Simulation summary

NbCoCu4 [F-43m, No. 216] was studied in GGA-PBEsol, where its unit-cell edge length a equals 6.625 angstrom, its ρ equals 9.273 g cm⁻³ and its nearest-neighbor distance averaged over all atoms equals 2.470 angstrom.

Within r2SCAN meta-GGA, BaTiS4 [C2/c, No. 15] is found to have a unit-cell edge length a of 7.037 angstrom, a b of 16.82 angstrom, a c of 5.699 angstrom, a ρ of 3.103 g cm⁻³, a nearest-neighbor distance averaged over all atoms of 2.328 angstrom and a conventional unit-cell parameter β of 95.76 degrees.

1T-tantalum(IV) sulfide [P-3m1, No. 164] (+1% uniaxial strain along [11-20]) was studied in r2SCAN+D3(BJ), where its unit-cell edge length a equals 3.366 angstrom, its c equals 5.906 angstrom, its ρ equals 6.979 g cm⁻³, its nearest-neighbor distance averaged over all atoms equals 2.464 angstrom, its minimum first-shell coordination distance d_min of Ta equals 2.464 angstrom and its longest Ta–neighbour distance in the first coordination sphere equals 2.469 angstrom. As measured, unstrained TaS2 (1T, P-3m1) has a = 3.365, c = 5.853 Å (subcell, modified by charge density waves). As measured, unstrained TaS2 (1s, P-3m1) has a density of 7.1 g/cm³ (pycnometry).

Within GGA-PBEsol, CsCl-type CoSi [Pm-3m] (+1% uniaxial strain along [111]) is found to have a unit-cell edge length a of 2.756 angstrom, a ρ of 6.904 g cm⁻³, a nearest-neighbor distance averaged over all atoms of 2.380 angstrom, a minimum first-shell coordination distance d_min of Co of 2.380 angstrom, a longest Co–neighbour distance in the first coordination sphere of 2.408 angstrom and an average lateral strain of -0.339 %. Measurements on unstrained CoSi (FeSi type, P213) find a density of 6.592 g/cm³ (X-ray).

FeCo5Al4 [P4/mmm, No. 123] (at 20 GPa) was studied in GGA-PBEsol, where its unit-cell edge length a equals 2.745 angstrom, its c equals 13.68 angstrom, its ρ equals 7.384 g cm⁻³, its nearest-neighbor distance averaged over all atoms equals 2.369 angstrom, its minimum first-shell coordination distance d_min of Al equals 2.375 angstrom and its longest Al–neighbour distance in the first coordination sphere equals 2.390 angstrom.

Cs2BaCd2Te4 [C2/m, No. 12] was studied in HSE06 hybrid DFT, where its unit-cell edge length a equals 18.43 angstrom, its b equals 4.798 angstrom, its c equals 9.260 angstrom, its ρ equals 4.921 g cm⁻³, its nearest-neighbor distance averaged over all atoms equals 3.138 angstrom and its conventional unit-cell parameter β equals 110.2 degrees.

CaC2 [I4/mmm] (-3.6% biaxial strain in the (110) plane) was studied in GGA-PBEsol, where its unit-cell edge length a equals 3.781 angstrom, its c equals 6.117 angstrom, its ρ equals 2.437 g cm⁻³, its nearest-neighbor distance averaged over all atoms equals 1.647 angstrom, its minimum first-shell coordination distance d_min of Ca equals 2.431 angstrom and its longest Ca–neighbour distance in the first coordination sphere equals 2.809 angstrom. When unstrained CaC2 (C11, I4/mmm) is measured, a = 3.88, c = 6.38 Å. When unstrained CaC2 (I4/mmm) is measured, the density is 2.2 g/cm³ (298 K).

NaCr3O6 [Cc, No. 9] was studied in PBE+U, where its unit-cell edge length a equals 8.896 angstrom, its b equals 5.058 angstrom, its c equals 11.99 angstrom and its conventional unit-cell parameter β equals 105.5 degrees.